Calculations on the second intermediate on the aqueous HF₂⁻ pathway for breaking the Si-Si bond of the Si(SiH₃)(OH)₂-SiH₃ silicon cluster (2 further explicit waters, etchant at 1 mol/L, associative path; at this point: with the bond broken and a new group on the center) with ωB97M-V/SMD//B3LYP-D4 yield an intrinsic atomic orbital charge on the central Si of 1.58 e, an intrinsic atomic orbital charge on the leaving Si of -0.23 e and a Si-F Wiberg bond order (new bond) of 0.60.